Simulation summary

formula; space group; system; functional; remark; result
Ru substituted for Mo at the (211) twin boundary of C11b-type MoSi2; -; one solute atom per 0.85 nm²; RPBE; not checked against measurements; Rice-Wang change in the work of separation per solute atom (negative if embrittling) (solute at its most stable site on either fracture surface) -0.98 eV
third transition state in the aqueous cleavage of the Si-O bond of Si(OH)2-O in the ring Si(OH)2O(SiH2O)2 (a cluster model of strained SiO2) by HF with HCl; -; "3 further explicit waters, etchant at 1 mol/L, its parts already together, associative path; at this point: Si-O breaks and H transfer"; ωB97M-V/SMD//B3LYP-D4; -; "Si-O Wiberg bond order (bond to the leaving group) 0.41; intrinsic atomic orbital charge on the central Si 1.93 e; intrinsic atomic orbital charge on the leaving O -0.94 e"
pristine InAs(110) surface; -; "etch step (*AsH)(*Cl)InCl2 → the surface without it + InCl3(g) (InCl3 leaving; once the site has reacted with 3 HCl), 1.57 nm² cell"; rev-vdW-DF2//r2SCAN+rVV10; "not checked against measurements; it's only for a move to another site; the saddle may be that of another motion"; "activation barrier 0.58 eV; reverse barrier (from the adsorbed products) 0.58 eV; overall barrier (largest rise from any state to a later one, desorption included) 1.59 eV"
cubic OsAl; Pm-3m; free-standing wire, 0.8 nm across and running along [110],, 16 atoms per repeat, as Al8Os8; PBEsol on rescaled r2SCAN geometries; "this method missed its lab check on elements' work functions; partly reconstructed from the ideal cut"; work function 4.33 eV
cubic rhodium aluminide; Pm-3m; migration of the S interstitial; r2SCAN+rVV10 on rescaled r2SCAN geometries; "not checked against measurements; the small cell strains the interstitial, raising its energy; the small cell strains the saddle, raising its energy"; "migration barrier for diffusion in three dimensions (without zero-point energy) 0.61 eV; migration barrier for diffusion in three dimensions (with zero-point energy from r2SCAN) 0.59 eV"
Ge_Cu in a-Cu50Zr50; -; mean over sites; RPBE on r2SCAN geometries; "the same calculation in r2SCAN missed its lab check; a learned potential made the glass; some hops end in hardly any well; only 2 sites gave a value; sites were chosen for an easy hop of the host's atom"; activation energy of the vacancy hop relative to Cu's own (barrier difference less binding) -0.11 eV
hydroxyl-terminated β-Ga2O3(010), 5.8 terminal OH and 5.8 bridging OH per nm²; -; reaction O-H* + InCl3 → O-InCl2* + HCl (first ligand exchange), 1.37 nm² cell; ωB97M-V//r2SCAN+rVV10; "not checked against measurements; a more strongly bound state lies off this path"; adsorption energy before reaction (negative if bound) -2.25 eV
cluster of 3 Au atoms on the bare InP(110) surface; -; lowest form found, unreacted with the surface; rev-vdW-DF2; the same calculation in r2SCAN+rVV10 missed its lab check; "binding energy per atom against isolated adatoms (positive if bound) 0.49 eV; energy to detach one atom as an isolated adatom 0.49 eV; energy per atom relative to the bulk metal 0.52 eV; binding energy per atom against free atoms (positive if bound) 2.85 eV"
reaction RuCl2(CO)3* + H* → RuCl(CO)3* + HCl* on Ru/Si-terminated CsCl-type RuSi(110) precovered with 10.3 H per nm²; -; 0.97 nm² cell; rev-vdW-DF2; -; "Ru-Cl distance in the transition state (breaking bond) 3.31 Å; Cl-H distance in the transition state (forming bond) 1.35 Å; magnitude of the transition state's imaginary frequency (rigid slab) 44 cm-1; net Bader charge on the adsorbate in the transition state -0.75 e; zero-point correction to the forward barrier -0.03 eV"
pristine GaN(10-10); -; F atom (bonded to B, and to Ga of the surface) of intact adsorbed BF3, coverage 1.01 per nm²; HSE06 ΔSCF on r2SCAN+rVV10 geometries; "its lab check passed, but had no case like this; partly dissociated, with a bond stretched by over 18%"; core-level F 1s binding energy (from the vacuum level of the adsorbate-free surface, calibrated to one measured line) 690.69 eV
bare amorphous InGaZnO4; -; band of the Al-O stretch of O bonded to Al and two Zn (one mode per cell) at the reacting site after the step AlMe2* → AlMe* + Me* (earlier: AlMe3 monomer dissociates at its bond to Me), 1.2 nm² cell; r2SCAN+rVV10; "such values missed their lab check in r2SCAN+rVV10; one small patch, and a learned potential made the glass; the product may have lower forms"; "harmonic wavenumber 842 cm-1; harmonic wavenumber with D in place of H 835 cm-1"
Ir(hfac)(CO)2 adsorbed on Ir(111) precovered with 15.5 Zn per nm²; -; 1.61 nm² cell, hfac: hexafluoroacetylacetonate; RPBE//rev-vdW-DF2; the same calculation in rev-vdW-DF2 missed its lab check on clean surfaces; adsorption energy (negative if bound) 1.12 eV
Co; P63/mmc; free-standing 1.19 nm thick (0001) film, 6 atomic layers, with 9.6 N atoms/nm² adsorbed in an ordered layer on the top face, 300 K, current along [11-20]; PBEsol; not checked against measurements; "ballistic conductance per width (Fermi level shifted by -0.2 eV) 14.6 G₀/nm; ballistic conductance per width (Fermi level shifted by -0.1 eV) 15.3 G₀/nm; ballistic conductance per width (Fermi level shifted by +0.1 eV) 14.4 G₀/nm; ballistic conductance per width (Fermi level shifted by +0.2 eV) 14.4 G₀/nm"
a-In-Zn-O (cation ratio In:Zn = 1:1); -; "Zn atom (bonded to 4 O; 3.70 Å from the defect) at an O vacancy (charge 0; the missing O was bonded to 2 In and 2 Zn; nearest metals Zn at 1.7 Å, In at 1.8 Å, In at 2.1 Å, Zn at 2.3 Å and Zn at 3.0 Å)"; r²SCAN; "not checked against measurements; a learned potential made the glass; with the core hole its sign may differ"; "initial-state Zn 1s binding-energy shift (relative to its element's mean in the defect-free film) 0.12 eV; initial-state Zn 1s binding-energy shift (relative to the same atom without the defect) 0.14 eV"
amorphous In-Zn oxide (In:Zn = 1:5); -; "O atom (bonded to 1 In and 3 Zn; 3.15 Å from the defect) at an O vacancy with one H 2.7 Å away (charge -1; as H on metal; the missing O was bonded to 4 Zn; the metals nearest to the vacant site are Zn at 1.6 Å, Zn at 1.7 Å, Zn at 1.7 Å, Zn at 2.8 Å and Zn at 3.1 Å)"; HSE06 on r2SCAN geometries; "such values missed their lab check; a learned potential made the glass; metals trap two of the electrons, and in HSE06 such forms are almost never as stable as charge +1"; quadrupole coupling C_Q of ¹⁷O 1.36 MHz
HfO2; Pca21; Fe on Hf's site; r2SCAN with HSE06 band edges; "such peaks were too low in GaN; this method missed its lab check on levels"; emission peak if radiative (hole capture at charge -2) 2.74 eV
trivalent Si center back-bonded to two Si atoms and one O atom near the Si(001)/HfSiO4 interface; -; 0.7 Å into the Si from interface 1, the upper (001) face of Si against HfSiO4, total charge 0, reaction: Si-H + H′2 → Si-H′ + HH′; HISS + transition-state theory with a kT/h prefactor; "one path at one site in one model; the products have a lower arrangement; the same calculation in HSE06 missed its lab check"; "log10 of the zero-point-corrected reverse rate per second (at 125 °C) -12.8; log10 of the zero-point-corrected reverse rate per second (at 400 °C) -2.0"
Cl_O defect in a-In-Ga-O (In/Ga = 3/1); -; at an O site originally bonded to Ga at 1.89 Å, Ga at 1.98 Å, In at 2.15 Å, In at 2.45 Å; r²SCAN; "a learned potential made the glass; not checked against measurements; one site in one model; includes a lasting rearrangement of the glass"; Fermi level, counted upwards from the conduction band minimum, at which the ion takes two electrons and parts into a neutral O vacancy and a distant ion (charge +1) 1.19 eV
reaction Si3H8* → SiH3SiH2* + SiH3* on Si-terminated PtSi(011) (axes b < a < c) precovered with 15.8 Si per nm²; -; 1.58 nm² cell; optB88-vdW//rev-vdW-DF2; "the same calculation in rev-vdW-DF2 missed its lab check on clean surfaces' barriers; the search may have missed a lower arrangement of the layer; the clean surface was searched harder than the layer"; energy of the transition state less that on the clean surface, both relative to the gas 0.28 eV
rhombohedral molybdenum disulfide; -; Mn interstitial (Mn_i); HSE06; "a lower state may be missing; this method missed its lab check"; "highest stable charge 2 e; lowest stable charge 0.00 e"
amorphous Ga-Zn oxide (Ga:Zn = 1:1); -; O atom (bonded to 2 Ga and 2 Zn at 1.85 to 2.15 Å) (the higher in coupling of 2 such), defect-free, quenched sample 3; HSE06 on r2SCAN geometries; "such values missed their lab check; a learned potential made the glass"; quadrupole coupling C_Q of ¹⁷O 2.41 MHz
ZrC; Fm-3m; Ti on Zr's site, rich limits set by the pure elements or spontaneous vacancies, ignoring other compounds; r²SCAN; not checked against measurements; "solution energy (Zr-rich, Ti from bulk Ti) -0.36 eV; solution energy (C-rich, Ti from bulk Ti) -1.51 eV"
short-circuited Ru/wz-Al0.67Sc0.33N/Ru heterostructure with all layers (0001)-oriented; -; 8 cation planes thick, ordered alloy with zigzag chains of the rarer cation, hcp Ru strained to fit the film, abrupt single-domain model, polarized from bottom to top, with one N moved from the film's outermost layer into the electrode at the top interface, one per 83 Å², neutral cell, planes counted from the interface that the polarization points away from; r2SCAN+rVV10; not checked against measurements; "mean cation Bader charge in cation plane 1 2.20 e; mean cation Bader charge in cation plane 2 2.23 e; mean cation Bader charge in cation plane 3 2.23 e; mean cation Bader charge in cation plane 4 2.23 e; mean cation Bader charge in cation plane 5 2.23 e; mean cation Bader charge in cation plane 6 2.22 e"
amorphous indium gallium zinc oxide with an atomic ratio of In:Ga:Zn = 1:3:2; -; "Ga atom (bonded to 5 O; 3.18 Å from the defect) at an O vacancy with one H 3.8 Å away (charge -1; as H on metal; the missing O was bonded to 3 Ga; the metals nearest to the vacant site are Ga at 1.4 Å, In at 2.1 Å, Zn at 2.4 Å, Ga at 3.3 Å and Ga at 3.4 Å)"; r²SCAN; "not checked against measurements; a learned potential made the glass; metals trap two of the electrons, and in HSE06 such forms are almost never as stable as charge +1; without the cell's charged background, about 0.2 eV higher per unit of positive charge; with the core hole its sign may differ"; "initial-state Ga 1s binding-energy shift (relative to its element's mean in the defect-free film) -0.25 eV; initial-state Ga 1s binding-energy shift (relative to the same atom without the defect) -0.10 eV"